DFT results

[r²SCAN+rVV10] LiTaCoGa in F-43m, (110) surface, 8.3 Å film: WF = 3.4 eV
[HISS] orthorhombic Pd4Sn intermetallic in #43, (100) slab, film 4.8 angstroms in thickness (remark: doubtful: the cells may differ in a second way, such as a distortion that only some of them made, so their differences needn't come from the stated change): WF = 5.2 eV
[N12] tetragonal Mg2PdSn2 intermetallic in #141, (001) slab, film 19.6 angstroms in thickness: WF = 3.7 eV
[r²SCAN+D3(BJ)] rhombohedral Ti2SbTe2 in #166, ultrathin sheet, 3 ML: WF = 4.8 eV
[DFT (PBEsol)] tetragonal LaNiGe (lanthanum nickel germanide) in #129, (100) slab, film 8.4 angstroms in thickness: WF = 2.9 eV
[WC] tetragonal AgCu2Al4 intermetallic in #107, (100) slab, film 5.5 angstroms in thickness (remark: doubtful: the cells may differ in a second way, such as a distortion that only some of them made, so their differences needn't come from the stated change): WF = 3.9 eV
[DFT-LDA] tetragonal TiNb4C4 (titanium niobium carbide) in #87, (001) slab, film 6.7 angstroms in thickness: WF = 3.9 eV
[r²SCAN+rVV10] Fe2CoNi in R3m, (11-20) surface, 3.7 Å film: WF = 4.0 eV
[r2SCAN meta-GGA] rhombohedral ScHf2Zr4 intermetallic in #166, (10-11) slab, film 8.2 angstroms in thickness: WF = 3.7 eV
[DFT-LDA] PtSeTe in P21/m, (010) surface, 9.8 Å film: WF = 5.2 eV
[r2SCAN meta-GGA] LaRu2P2 in I4/mmm, (101) surface, 3.8 Å film: WF = 4.4 eV
[HSE06 hybrid DFT] Ni5In in Cmmm, (100) surface, 7.3 Å film (remark: doubtful): WF = 4.4 eV
[r2SCAN meta-GGA] rhombohedral Sc2BiS (scandium bismuth sulfide) in #166, (11-20) slab, film 3.8 angstroms in thickness: WF = 3.6 eV
[HSE06 hybrid DFT] Fe5Ni, (010) film, about 15 Å thick ({110} on the underlying cubic axes) (remark: not the ground state; doubtful: the result may owe much to the strain of another method's geometry): WF = 3.8 eV
[r2SCAN meta-GGA] tetragonal LaYSbO2 in #107, (100) slab, film 9.8 angstroms in thickness (remark: doubtful): WF = 2.7 eV
[r2SCAN meta-GGA] Y3PdAl3Si2 (yttrium palladium aluminum silicide), (10-10) slab, ~12 Å thick, indexed on the ordered crystal's axes: WF = 2.9 eV
[DFT (PBEsol)] Ta5Mo2, (001) film, about 14 Å thick ({310} on the underlying cubic axes), with V for the outermost Ta: WF = 3.9 eV
[r2SCAN meta-GGA] tetragonal Ru2Ir3Zn intermetallic in #123, (110) slab, film 11.5 angstroms in thickness: WF = 5.2 eV
[optB88-vdW] tetragonal LaSc2In3 intermetallic in #123, (101) slab, film 10.3 angstroms in thickness: WF = 3.6 eV
[DFT (PBEsol)] NiAs-type aluminum monophosphide, (11-20) slab, film 7.2 angstroms in thickness: WF = 5.7 eV
[DFT (PBEsol)] tetragonal VPd5Au2 intermetallic in #139, (100) slab, film 9.8 angstroms in thickness: WF = 5.0 eV
[DFT (PBEsol)] rhombohedral V2Mo3 intermetallic in #166, (10-11) slab, film 7.2 angstroms in thickness: WF = 3.8 eV
[r2SCAN meta-GGA] tetragonal Cs2AgF4 (cesium silver fluoride) in #139, (100) slab, film 11.1 angstroms in thickness: WF = 5.0 eV
[HSE06 hybrid DFT] tetragonal Zr5NiZn4 intermetallic in #123, (110) slab, film 9.2 angstroms in thickness: WF = 4.1 eV
[DFT (PBEsol)] VCr4Al, (101) film, about 8 Å thick, with Fe for the outermost Cr: WF = 4.4 eV
[r²SCAN+D3(BJ)] tetragonal TiMoSn intermetallic in #139, (110) slab, film 8.9 angstroms in thickness: WF = 4.5 eV
[HSE06 hybrid DFT] Sr2Ni3 intermetallic, (110) slab, ≈9-Å-thick layer: WF = 2.8 eV
[HSE06 hybrid DFT] tetragonal Ni3Fe intermetallic in #129, (100) slab, film 7.3 angstroms in thickness: WF = 4.1 eV
[DFT-LDA] Zr4S5SeTe2 in Pm, sheet, 1 layer (remark: doubtful): WF = 5.4 eV
[DFT (PBEsol)] tetragonal Pd6CuAs (palladium copper arsenide) in #139, (100) slab, film 6.1 angstroms in thickness: WF = 5.1 eV
[rev-vdW-DF2] Ti2VGe2 in P4/mbm, (101) surface, 10.8 Å film: WF = 4.0 eV
[r2SCAN meta-GGA] Pd2AsTe in P21/c, (010) surface, 12.9 Å film: WF = 5.0 eV